Computed values

r²SCAN predicts that vacancy-trapped carbon in Mo (space group Im-3m) (C next to 5 Mo) has a nearest C–Mo separation of 2.12 Å and a C–vacancy distance (vacancy on the nearest ideal Mo site) of 1.30 Å.

HSE06 on r2SCAN geometries gives an In atom (with a share of the trapped electrons; neighbours O at 2.08, 2.18, 2.21 and 2.27 Å; nearest metal Zn at 3.02 Å; 1.75 Å from the defect) at an O vacancy (charge 0; the missing O was bonded to 3 In; nearest metals In at 1.7 Å, In at 1.8 Å, In at 2.1 Å, Zn at 3.1 Å and In at 3.2 Å) in amorphous InGaZnO4 (remark: such values missed their lab check, which had only other elements; a learned potential made the glass) an indium-115 quadrupolar coupling C_Q of 366 MHz and an EFG tensor asymmetry of 0.72.

CCSD(T)//ωB97X-D3(BJ) gives the gas-phase dissociative electron attachment e⁻ + GeOCl2 → GeOCl + Cl⁻ (remark: not checked against measurements) a thermochemical threshold at 0 K of -0.14 eV.

r2SCAN+rVV10 gives the reaction Cl* + H* → HCl(g) (recombinative desorption) at neighbouring atoms of two dimers in one row (Si-Cl and Si-H) on Si(001)-(2×1), otherwise clean, 1 subsurface As atom under the site (2.36 nm² cell) (remark: not checked against measurements) a reaction energy to the separated products of 2.92 eV.